NbTiSe4 in P2/m / r²SCAN+rVV10 / absolute value of eQV_zz/h at the niobium nucleus 50.0 MHz / max. NQR freq. (Nb) 8.32 MHz
K2Mo2O5(C2O4)2·2H2O in P21/c / r²SCAN+U+rVV10 / absolute value of eQV_zz/h at the molybdenum nucleus 5.11 MHz / max. NQR freq. (Mo) 1.39 MHz